Simulation summary

Within RPBE ΔSCF on r2SCAN+rVV10 geometries, a surface W atom (bonded to 10 W, and to 2 Cl of the adsorbate; 0.1 Å above the adsorbate-free surface's top heavy atom) beside reacted InCl3 (split into In (on W) and 3 × Cl (on W)) on uncovered (110) face of tungsten (adsorbed at an areal density of 0.88/nm²) (remark: its lab check passed, but had no case like this; other products may be lower) is found to have an E$_{B}$(W 4f7/2) (E$_{F}$ = 0, calibrated to one experimental line) of 31.37 eV and a ΔBE(W 4f7/2) vs. the substrate peak of -0.02 eV.